DFT results

TiAl(101)/β-YF3-structured YF<sub>3</sub>(001) was studied in r2SCAN+rVV10, where its spacing equals 1.49 Å.
Within r2SCAN+rVV10, bilayer PdTe2 is found to have a normal stiffness of 121 GPa/nm, a shear stiffness of 48.1 GPa/nm and a gap between the layers' outermost nuclei of 2.51 Å.
Within r2SCAN+rVV10, cubic CsBr(110) on top of rhombohedral CsICl<sub>2</sub>(01-12) is found to have a work of separation of 0.227 J/m², a shortest distance across of 3.24 Å and an interface dipole of -0.452 eV.
Na/GaP(110) was studied in r2SCAN, where its interface energy equals -0.139 J/m².
rhombohedral Bi<sub>2</sub>Te<sub>2</sub>S(0001) on an antifluorite Li<sub>2</sub>O(111) substrate was studied in r2SCAN+rVV10 with HSE06 band edges, where its valence offset (film less substrate) equals 0.141 eV and its conduction offset (film less substrate) equals -6.29 eV.
CsK<sub>2</sub>NaGe<sub>9</sub> (I4mm) was studied in r2SCAN, where its density equals 3.55 g/cm³ and its cohesive energy equals 3.07 eV/atom.
hexagonal Cd(10-10) on top of zinc-blende BeTe(110) was studied in r2SCAN+rVV10 (remark: this method failed a lab check: work of separation), where its work of separation equals 0.433 J/m².
tetragonal Ca<sub>2</sub>ZnN<sub>2</sub>(001) on top of cubic AlAs(100) was studied in r2SCAN+rVV10, where its work of separation equals 1.51 J/m², its shortest distance across equals 1.83 Å and its interface dipole equals -3.30 eV.
Within r2SCAN+rVV10, cubic SrF<sub>2</sub>(111) on top of wurtz-stannite Cu<sub>2</sub>ZnSiS<sub>4</sub>(010) is found to have a work of separation of 0.308 J/m², a shortest distance across of 2.12 Å and an interface dipole of -0.261 eV.
the SiGe (Ge fraction 0.96875)/ZnCdS (Zn fraction 0.1875) interface, strained to Ge (110) was studied in HSE06+SOC, where its hole barrier from the first layer into the second equals 1.91 eV, its calculated first layer's gap equals 0.724 eV and its calculated second layer's gap equals 2.23 eV.
AuGa<sub>2</sub>/ZnS(001) was studied in r2SCAN with HSE06 band edges (remark: this method failed a lab check: a barrier's change between two contacts on one III–V crystal; this method failed a lab check: a barrier's change between two nitrides or other such compounds on Si or Ge), where its electron barrier equals 1.11 eV and its hole barrier equals 2.25 eV.
Within r2SCAN+rVV10, Ia-3 Ho2O3(100) on Pnna GeAsSe(001) is found to have a work of separation of 0.783 J/m², a shortest distance across of 1.76 Å and an interface dipole of -0.857 eV.
Within r2SCAN+rVV10 with HSE06 band edges, P63mc ZnO(11-20) on Pna21 MgGeN2(010) is found to have a valence offset (film less substrate) of -0.232 eV and a conduction offset (film less substrate) of -1.88 eV.
Within r2SCAN+rVV10 with HSE06 band edges, rock-salt InTe(100) on top of rhombohedral GaF<sub>3</sub>(11-20) (remark: this method failed a lab check: a barrier's change between two metals on one substrate) is found to have an electron barrier of 0.690 eV and a hole barrier of 7.07 eV.
Within r2SCAN+rVV10, Ba<sub>4</sub>As<sub>2</sub>Br (I-42d) is found to have a net magnetic moment of 0.13 μB per atom.
Within PBEsol, SrCo<sub>2</sub>O<sub>4</sub> (Pnma) is found to have a shear modulus of 101 GPa and a Young's modulus of 259 GPa.
amorphous Al0.5Ti0.5O1.07N0.46 on GaN was studied in r2SCAN with hybrid band edges (remark: a learned potential made the glass), where its hole barrier equals 0.315 eV.
Within r2SCAN+rVV10 with HSE06 band edges, orthorhombic CaZrO<sub>3</sub>(010) on a tetragonal BaSrTi<sub>2</sub>O<sub>6</sub>(110) [perovskite (100)] substrate is found to have a valence offset (film less substrate) of -0.475 eV and a conduction offset (film less substrate) of 1.85 eV.
Within r2SCAN+rVV10 with HSE06 band edges, monolayer SnSe on TaS2 (remark: this method failed a lab check: a barrier's change between two contacts, against spectra) is found to have an electron barrier of 1.55 eV and a hole barrier of -0.00712 eV.
cubic KMgF<sub>3</sub>(100) on a hexagonal K<sub>3</sub>P(0001) substrate was studied in r2SCAN+rVV10 with HSE06 band edges, where its valence offset (film less substrate) equals -6.53 eV and its conduction offset (film less substrate) equals 2.40 eV.
Within r2SCAN+rVV10, NaTl-type LiGa(100) on top of hexagonal AlN(10-10) is found to have a shortest distance across of 1.91 Å and an interface dipole of -0.165 eV.
cubic GaP(110) on top of tetragonal CuBSe<sub>2</sub>(101) was studied in r2SCAN+rVV10, where its work of separation equals 1.09 J/m², its shortest distance across equals 2.15 Å and its interface dipole equals 0.0806 eV.
Within r2SCAN+rVV10, cubic BP(111)B on top of hexagonal AlN(0001)A is found to have a work of separation of 4.79 J/m², a shortest distance across of 1.68 Å and an interface dipole of 1.35 eV.
Within HSE06 with r2SCAN's spin-orbit shift, 1L-MoSSe/1L-WSe<sub>2</sub> is found to have a calculated lower sheet's gap of 1.72 eV and a calculated upper sheet's gap of 1.94 eV.
Fm-3m NiSi2(111) on Fm-3m NaF(100) was studied in r2SCAN+rVV10 with HSE06 band edges (remark: this method failed a lab check: a barrier's change between two metals on one substrate), where its electron barrier equals 2.31 eV and its hole barrier equals 6.53 eV.
Within r2SCAN+rVV10, cubic NaBr(100) on top of tetragonal Rb<sub>2</sub>HgO<sub>2</sub>(001) is found to have a work of separation of 0.245 J/m², a shortest distance across of 3.41 Å and an interface dipole of 1.19 eV.
body-centered tetragonal In(001) on top of monoclinic HfO<sub>2</sub>(10-1), lattice match 4 was studied in r2SCAN+rVV10 with HSE06 band edges (remark: this method failed a lab check: a barrier's change between two metals on one substrate), where its electron barrier equals 1.88 eV and its hole barrier equals 3.79 eV.
monoclinic Pd<sub>5</sub>B<sub>2</sub>(100) on top of hexagonal GaN(11-20) was studied in r2SCAN+rVV10 with HSE06 band edges (remark: this method failed a lab check: a barrier's change between two metals on one substrate), where its electron barrier equals 1.11 eV and its hole barrier equals 2.09 eV.
Within r2SCAN+rVV10, C2/m TaTe2(20-1) on P63/mmc GaS(0001) (remark: this method failed a lab check: work of separation) is found to have a work of separation of 0.284 J/m².
Within r2SCAN+rVV10, In<sub>3</sub>ClF<sub>2</sub> (P2<sub>1</sub>3) is found to have a formation energy of -1.50 eV per atom.
Within r2SCAN+rVV10, Ni(001)/wolframite-structured InTaO<sub>4</sub>(010) (remark: this method failed a lab check: a work of adhesion's change between two substrates) is found to have a work of separation of 1.85 J/m², a work of adhesion (at most twice the metal's surface energy) of 1.85 J/m² and a contact angle of 111 degrees.
Within r2SCAN+rVV10 with HSE06 band edges, cubic SrTiO<sub>3</sub>(100) on a tetragonal Sr<sub>2</sub>TiO<sub>4</sub>(001) substrate is found to have a valence offset (film less substrate) of 0.320 eV and a conduction offset (film less substrate) of 0.121 eV.